NbTi5C6 (P-3m1, #164) by HISS (remark: without LO-TO splitting) => maximum zone-center phonon frequency (no LO-TO splitting) 785 cm⁻¹
MgZnGeSeS3 (P1, #1) by DFT (PBEsol) => mh* (harmonic average over directions) 0.459 m0, Voigt–Reuss–Hill shear modulus 22.06 GPa, Young's modulus (Voigt–Reuss–Hill average) 55.84 GPa, maximum zone-centre phonon frequency ω_max of the modelled cell 374.2 cm⁻¹, mixing energy relative to MgZnGeS4 and MgZnGeSe4 in the I-4 structure 2.460 meV/atom, VRH Poisson's ratio 0.266
BaAg2GeSSe3 (P1) by r2SCAN+D3(BJ) (remark: doubtful: it includes the strain energy of another functional's geometry) => enthalpy of formation -0.87 eV/atom
InGaB2P4 (Amm2) by HISS (remark: doubtful) => calculated smallest direct gap 1.423 eV
LiAuCl2 (I-42d, #122) by r2SCAN+D3(BJ) => mh* (harmonic average over directions) 3.160 m0
ScPdSn (F-43m, #216) by r2SCAN meta-GGA => enthalpy of formation -0.88 eV/atom
Cs2SrF4 (I4/mmm, #139), biaxially strained by +1% in the (001) plane by PBEsol+D3(BJ) => calculated smallest direct gap 5.894 eV
mercury(II) cyanamide (P21/c, #14), uniaxial [001] strain of -1.2% by SG4 => calculated smallest direct gap 2.177 eV
Cs2Rb2NaLi3S4 (Fmm2, #42) by AM05 => V/N 26.1 Å3/atom
CuBiZrS4 (Imma, #74), P = 2 GPa by r2SCAN meta-GGA => V/N 21.7 Å3/atom
Si3Ge2Sn (I-4m2), -2.4% uniaxial strain along [001] by PET-MAD-S 1.6 (machine-learned potential) => lowest zone-center optical phonon frequency (negative if imaginary) 69.61 cm⁻¹, isotropic average of the lattice thermal conductivity tensor at 300 K 26.39 W/m·K, basal-plane (⊥ c) lattice thermal conductivity at T = 300 K 31.97 W/m·K, lattice thermal conductivity (κxx + κyy + κzz)/3 at 300 K with one isotope per element 29.14 W/m·K
PbCoCu2O4 (P4/mmm, #123) by DFT (PBEsol) => V/N 13.2 Å3/atom
Sc4SnN2S (P-6m2) by DFT (PBEsol) (remark: without LO-TO splitting) => maximum zone-center phonon frequency (no LO-TO splitting) 471 cm⁻¹
anatase-type TaNO, biaxially strained by -1.5% in the (001) plane by DFT (PBEsol) => lowest zone-center optical phonon frequency (negative if imaginary) 106.4 cm⁻¹, mean clamped-ion dielectric constant 7.403, long-wavelength refractive index n∞ averaged over polarisation directions 2.721
Ba2Cu2STeSe (Cm) by LC-ωPBE (remark: doubtful: it includes the strain energy of another functional's geometry) => mixing energy relative to Ba2Cu2SSe2 and Ba2Cu2STe2 in the C2/m structure 7.708 meV/atom
Hg3As2I2 (C2/m, #12), P = 2 GPa by DFT-LDA => V/N 27.4 Å3/atom
CsNa2CuO2 (I4/mmm, #139) by WC => V/N 17.5 Å3/atom
Cd3Zn2S4Se (R3m, #160), uniaxial [11-20] strain of -1% by HSE06 hybrid DFT (remark: without LO-TO splitting) => maximum zone-center phonon frequency (no LO-TO splitting) 331 cm⁻¹
ZrSiC2 (P3m1, #156) by PET-OMat-S+D3(BJ) (machine-learned potential) => incompressibility 150 GPa
W2PtIr (Amm2, #38), lattice fixed to that of W2PtAg by vdW-DF3-opt2 => density of electronic states g(E) within roughly 0.2 eV on either side of the Fermi level 0.789 states/eV per atom
Li2HgGeS2Se2 (C2) by DFT-LDA => calculated bandgap 1.20 eV
VNi5 (P-62m, #189) by r2SCAN meta-GGA => density of electronic states g(E) within roughly 0.2 eV on either side of the Fermi level 1.024 states/eV per atom
WMn2Pt (P4/mmm, #123) by PBEsol+SOC => total magnetic moment per atom 0.47 Bohr magnetons per atom
InAl2NAs2 (P3m1, #156), biaxially strained by -0.5% in the (0001) plane by r2SCAN meta-GGA => energy relative to the unstrained structure 0.635 meV/atom, half-trace of the in-plane stress tensor (compression negative) -0.952 GPa